First-principles data

r2SCAN meta-GGA run on zinc-blende gallium(III) arsenide (space group No. 216), Y replacing Ga, charge state 0 finished: mean QTAIM charge q(As) of 4 atoms 2.7 Å from the centre of the defect = -0.95 e, mean QTAIM charge q(Ga) of 11 atoms 4.1 Å from the centre of the defect = 0.67 e, mean QTAIM charge q(As) of 4 atoms 4.7 Å from the centre of the defect = -0.67 e